DFT results

Within r²SCAN+rVV10, R-3c IrF3(10-14) on P3121 Te(10-10) is found to have an ideal work of separation of 2.15 J/m^2, a minimum distance across the interface d_min of 2.46 angstrom and an interface dipole potential of 2.44 eV.